NaCu2InTiSe4 in P-42m, on the lattice of Cu2AgInTiSe4 / r2SCAN / orientationally averaged effective hole mass (harmonic average) 1.378 m0
orthorhombic PtSeO₄ in Cmcm, orthorhombic, pressurized to 2.5 GPa / PET-OMat-S (machine-learned potential) / cell volume per atom 12.1 Å³/atom
K2NiH4 in I4/mmm / HSE06 / calculated band gap 3.15 eV
monoclinic ZrHf₂Ca₂O₈ in C2/m, monoclinic / r2SCAN / mass density 5.928 g/cc / average distance from each atom to its closest neighbor 2.106 angstrom / a-axis length 11.32 angstrom / lattice parameter b 6.431 angstrom / c 5.415 angstrom / angle β between the conventional lattice vectors a and c 111.1 °
hexagonal Rh₃CaGe₂ in P6/mmm, hexagonal / PBEsol+DMFT / maximum dynamically screened moment of a d shell in the paramagnetic state 0.000 μ_B / largest instantaneous d-shell magnetic moment 1.129 μ_B / m*/m_band 1.076
rhombohedral Fe₁₇Sc₂ in R-3m, rhombohedral / PBEsol+DMFT / maximum dynamically screened moment of a d shell in the paramagnetic state 1.253 μ_B / largest instantaneous d-shell magnetic moment 2.168 μ_B / m*/m_band 2.557
cubic CsPCl₆ in F-43m, cubic / PBEsol / calculated band gap 1.67 eV
SrLaN in P4/nmm / SCAN (remark: doubtful: it includes the strain energy of another functional's geometry) / E_form -0.89 eV/atom
orthorhombic Mn₃Co₅ in Pmm2, orthorhombic / PBEsol / mass density 9.502 g/cc / average distance from each atom to its closest neighbor 2.393 angstrom / a-axis length 2.413 angstrom / lattice parameter b 7.853 angstrom / c 4.237 angstrom / average nearest-neighbor distance at the 12-coordinate Mn site 2.418 angstrom
rhombohedral Ag₃GeF₇ in R3m, rhombohedral / PBEsol / E_form -1.51 eV/atom
Hf2MoSiC4 in P3m1, P3m1 order with 10% unlike pairs / PBEsol / E_form 0.06 eV/atom
orthorhombic Hg₃AuSr₂ in Imm2, orthorhombic / WC / DOS near EF (about ±0.2 eV) 0.570 states/eV per atom